crystal & case & theory & remark & electron affinity (EA) [eV] \\
\hline
ReVSe2S2 & 2D sheet, uniaxially strained in-plane by -1%, normal to a shortest lattice vector & PW91 & doubtful & 4.21 \\